First-principles data

Compound & Symmetry & Method & Shear modulus [GPa] & Elastic modulus (E) [GPa] \\
\hline
LaMg3Ir & P21/m & DFT (r2SCAN) & 20 & 53 \\
ScV2Al4 & I4/mmm & DFT (r2SCAN) & 89 & 209 \\
ThCr2Si2-type Ni2KSe2 & - & DFT (r2SCAN) & 25 & 64 \\
ZnMg4Se5 & R3m & DFT (r2SCAN) & 19 & 51 \\